First-principles data

ordered Sc<sub>0.6</sub>Ga<sub>0.4</sub>N (space group #166) by PBEsol -> lowest optical phonon at the zone centre (negative if imaginary) 92.69 cm⁻¹, lattice thermal conductivity across the c axis at 300 K 10.47 W/(m K)
NiWSe<sub>4</sub> (space group #13) by PBEsol -> lowest optical phonon at the zone centre (negative if imaginary) 44.77 cm⁻¹
Cd<sub>2</sub>AsI (space group #122), at 1 GPa by optB88-vdW -> lowest optical phonon at the zone centre (negative if imaginary) 15.49 cm⁻¹
RbIF (space group I4/mmm), on the lattice of CsIF by r2SCAN -> lowest optical phonon at the zone centre (negative if imaginary) 30.90 cm⁻¹
Ba<sub>4</sub>Bi<sub>2</sub>O (space group #107) by r2SCAN -> lowest optical phonon at the zone centre (negative if imaginary) 44.45 cm⁻¹, mean lattice thermal conductivity at 300 K 1.250 W/(m K), lattice thermal conductivity across the c axis at 300 K 1.504 W/(m K), lattice thermal conductivity along the c axis at 300 K 0.742 W/(m K), mean lattice thermal conductivity at 300 K with a single isotope of each element 1.251 W/(m K)
Cu<sub>2</sub>MnSiSe<sub>4</sub> (space group #121), +1.6% isotropic strain within the (001) plane by PBEsol -> lowest optical phonon at the zone centre (negative if imaginary) 50.10 cm⁻¹
Cs<sub>2</sub>Hg<sub>3</sub>Zr<sub>2</sub>S<sub>8</sub> (space group #2) by HSE06 -> lowest optical phonon at the zone centre (negative if imaginary) 15.06 cm⁻¹
CdZn<sub>4</sub>Al<sub>2</sub> (space group #12) by PET-OMAD-S (machine-learned potential) -> lowest optical phonon at the zone centre (negative if imaginary) 20.01 cm⁻¹
Cd<sub>3</sub>Mg<sub>3</sub>S<sub>5</sub>Te (space group #156) by r2SCAN -> lowest optical phonon at the zone centre (negative if imaginary) 21.34 cm⁻¹
CrCu2Pd (space group P4/mmm), on the lattice of CrPt2Pd by r2SCAN -> lowest optical phonon at the zone centre (negative if imaginary) 115.5 cm⁻¹
AlS (space group P63/mmc), on the lattice of GaS by sX-LDA -> lowest optical phonon at the zone centre (negative if imaginary) 28.65 cm⁻¹
YScV<sub>2</sub>O<sub>8</sub> (space group #82) by r2SCAN -> lowest optical phonon at the zone centre (negative if imaginary) 161.8 cm⁻¹, mean electronic relative permittivity 5.059, long-wavelength refractive index (mean over directions) 2.249, birefringence (extraordinary less ordinary index) -0.127
B20 PtAl, +3.6% strain along [111], no Poisson relaxation by MEAM (force field) -> lowest optical phonon at the zone centre (negative if imaginary) 28.80 cm⁻¹
Ga2SeSTe (space group Cc) by PBEsol -> lowest optical phonon at the zone centre (negative if imaginary) 43.49 cm⁻¹
Au<sub>7</sub>Cu (space group #69) by PET-OMAD-S (machine-learned potential) -> lowest optical phonon at the zone centre (negative if imaginary) 43.90 cm⁻¹
Rb<sub>2</sub>NaBeF<sub>6</sub> (space group #225) by PBEsol -> lowest optical phonon at the zone centre (negative if imaginary) 98.41 cm⁻¹